First-principles data

| Compound | Space group | System | Method | Remark | Specific surface energy [J/m^2] |
|---|---|---|---|---|---|
| NaScGe2O6 | C2/c | (001) surface, 5.3 Å film | HSE | - | 1.2 |
| Pd₂W (100) surface | No. 71 | 5.5 Å film | GGA-PBEsol | - | 2.5 |
| Co2Pd3Ni | P3m1 | (11-20) surface, 5.3 Å film | GGA-PBEsol | - | 2.2 |
| Ag₂SrTe₂ (101̄1) surface | No. 164 | 14.2 Å film | N12 | doubtful: it includes the strain energy of another functional's geometry | 0.1 |
| InTi₃ (111) surface | No. 221 | 11.9 Å film | HSE03 | doubtful: it includes the strain energy of another functional's geometry | 1.8 |
| Ni₂Co₆Fe (001) surface | No. 71 | 10.5 Å film | GGA-PBEsol | - | 2.9 |
| InPt₂U₂ (100) surface | No. 136 | 7.4 Å film | DFT-LDA | doubtful: it includes the strain energy of another functional's geometry | 1.8 |
| WZnCd₂O₆ (010) surface | No. 14 | 8.2 Å film | HSE | - | 0.8 |
| AlPtRhMn (110) surface | No. 216 | 8.6 Å film | GGA-PBEsol | - | 1.9 |
| Cu₇Pt₅ (010) surface | No. 12 | 8.1 Å film | HSE | doubtful: it includes the strain energy of another functional's geometry | 1.6 |
| AgCu2Al | Pmmn | (100) surface, 8.6 Å film | r2SCAN+rVV10 | - | 1.5 |
| Ga₃AuSc₄ (110) surface | No. 123 | 7.1 Å film | r2SCAN+D3(BJ)-ATM | doubtful: it includes the strain energy of another functional's geometry | 1.4 |
| Ti₃HfC₂N₂ (112̄0) surface | No. 160 | 7.7 Å film | GGA-PBEsol | - | 3.3 |
| AlCr (110) surface | No. 74 | 3.7 Å film | MACE-MPA-0 (machine-learned potential) | doubtful | 1.9 |
| Ti5WCo4 | P4/mmm | (110) surface, 6.4 Å film | r2SCAN+rVV10 | - | 2.5 |
| Cu₂YLaSi₂ (112̄0) surface | No. 164 | 8.3 Å film | r²SCAN | doubtful: the cells may differ in a second way, such as a distortion that only some of them made, so their differences needn't come from the stated change | 1.5 |
| Y3PdZn3Si2 | P-62m | (10-10) surface, 11.7 Å film | r²SCAN | - | 1.5 |
| Au₂CsP (010) surface | No. 63 | 21.6 Å film | HSE | - | 0.2 |
| TiNiZnIn | F-43m | (110) surface, 4.4 Å film | WC | - | 1.5 |
| AlFeCr₂ (110) surface | No. 216 | 8.0 Å film | GGA-PBEsol | doubtful | 2.6 |
| Ni2HfGe2 | P4/nmm | (100) surface, 7.5 Å film | SevenNet-0 (machine-learned potential) | - | 1.1 |
| Os₂YSi₂ (100) surface | No. 139 | 8.2 Å film | GGA-PBEsol | - | 2.7 |
| AlRu₂Ta₃ (110) surface | No. 123 | 6.3 Å film | r²SCAN | - | 2.3 |
| TiNb2Mo3 | Amm2 | (010) surface, 11.4 Å film | r²SCAN | - | 2.5 |
| CaLiAs (001) surface | No. 62 | 7.8 Å film | DFT-LDA | doubtful: it includes the strain energy of another functional's geometry | 0.9 |
| Mo₂Zr₂C₃ (112̄0) surface | No. 160 | 4.7 Å film | PET-OMAD-S (machine-learned potential) | - | 2.7 |
| SrRh2Ga2 | Fddd | (010) surface, 5.2 Å film | vdW-DF-cx | doubtful: it includes the strain energy of another functional's geometry | 1.5 |
| Pt₂Sc₃ (101̄0) surface | No. 164 | 11.8 Å film | r²SCAN | - | 1.8 |
| BiAs₃Se₆ (100) surface | No. 11 | 21.9 Å film | DFT-LDA | doubtful: it includes the strain energy of another functional's geometry | 0.4 |
| Cd₅STe₄ (010) surface | No. 8 | 4.5 Å film | PET-OMat-S+D3(BJ) (machine-learned potential) | - | 0.3 |
| Zr2CuZn6 | P-3m1 | (0001) surface, 11.0 Å film | GGA-PBEsol | - | 1.4 |
| Ba2MgBi2 | Cmc21 | (100) surface, 7.5 Å film | r²SCAN | - | 0.7 |